Calculated properties

With B2GP-PLYP-D3(BJ)//ωB97X-D3(BJ), we obtain for gaseous ZnMe(Me-amd) (name: (N,N'-dimethylacetamidinato)(methyl)zinc) (remark: not checked against measurements) a vertical ionization energy of 7.59 eV and an adiabatic ionization energy of 7.39 eV.

With PBE0-D3(BJ)//ωB97X-D3(BJ), we obtain for gaseous SiF3(OCH2CF3) (name: trifluoro(2,2,2-trifluoroethoxy)silane) (remark: not checked against measurements) a vertical ionization energy of 12.27 eV and an adiabatic ionization energy of 11.16 eV.

With r2SCAN-D4//ωB97X-D3(BJ), we obtain for gaseous Si(NiPr2) (name: (diisopropylamido)silicon) (remark: not checked against measurements) a vertical ionization energy of 6.35 eV and an adiabatic ionization energy of 5.95 eV.

With ωB97M-V//ωB97X-D3(BJ), we obtain for gaseous NCl (name: nitrogen monochloride) (remark: not checked against measurements) a vertical ionization energy of 11.09 eV, an adiabatic ionization energy of 10.81 eV and a vertical electron affinity of 0.49 eV.

Calculations on gaseous ScCl2(NCO) (name: dichloro(isocyanato)scandium) with CCSD(T)//ωB97X-D3(BJ) (remark: not checked against measurements) yield a vertical ionization energy of 11.18 eV, an adiabatic ionization energy of 10.70 eV, a vertical electron affinity of 1.53 eV, an adiabatic electron affinity of 1.79 eV and an anion vertical detachment energy of 2.14 eV.

With B2GP-PLYP-D3(BJ)//ωB97X-D3(BJ), we obtain for gaseous Mo(NMe2) (name: (dimethylamido)molybdenum) (remark: not checked against measurements; spin-contaminated) a vertical ionization energy of 6.26 eV, an adiabatic electron affinity of 0.51 eV and an anion vertical detachment energy of 0.52 eV.

Calculations on gaseous MoCl5(NMe3) (name: pentachloro(trimethylamine)molybdenum) with r2SCAN-D4//ωB97X-D3(BJ) (remark: not checked against measurements) yield a vertical ionization energy of 8.17 eV, an adiabatic ionization energy (the cation is in loosely held pieces) of 7.95 eV, a vertical electron affinity of 3.21 eV, an adiabatic electron affinity of 3.62 eV and an anion vertical detachment energy of 3.66 eV.

With r2SCAN-D4//ωB97X-D3(BJ), we obtain for gaseous Sb(CF3)3 (name: tris(trifluoromethyl)antimony) (remark: not checked against measurements) a vertical ionization energy of 10.41 eV, an adiabatic ionization energy of 9.77 eV, a vertical electron affinity of 0.33 eV, an adiabatic electron affinity of 1.41 eV and an anion vertical detachment energy of 2.96 eV.

With CCSD(T)//ωB97X-D3(BJ), we obtain for gaseous AsOCl3 (name: trichlorooxoarsenic) (remark: not checked against measurements) a vertical ionization energy of 11.47 eV, an adiabatic ionization energy of 10.74 eV, a vertical electron affinity of 1.22 eV, an adiabatic electron affinity of 2.64 eV and an anion vertical detachment energy of 3.95 eV.

Calculations on gaseous Al(NH2)2 (name: diamidoaluminium) with CCSD(T)//ωB97X-D3(BJ) (remark: not checked against measurements) yield a vertical ionization energy of 7.74 eV, an adiabatic ionization energy of 6.65 eV, a vertical electron affinity of 0.78 eV, an adiabatic electron affinity of 1.09 eV and an anion vertical detachment energy of 1.36 eV.

With PBE0-D3(BJ)//ωB97X-D3(BJ), we obtain for gaseous Fe(CO)4(CNMe) (name: tetracarbonyl(methyl isocyanide)iron) (remark: not checked against measurements; the double hybrid and the other functionals disagree) a vertical ionization energy of 7.59 eV, an adiabatic ionization energy of 6.86 eV and an adiabatic electron affinity (the anion is in loosely held pieces) of 0.82 eV.

With r2SCAN-D4//ωB97X-D3(BJ), we obtain for gaseous ZrHF (name: fluorohydridozirconium) (remark: not checked against measurements) a vertical ionization energy of 7.26 eV, an adiabatic ionization energy of 7.13 eV, a vertical electron affinity of 0.71 eV, an adiabatic electron affinity of 0.75 eV and an anion vertical detachment energy of 0.78 eV.